DFT results

1. NiFeOF3 in P2_1, No. 4: r²SCAN+U computed band gap 2.8 eV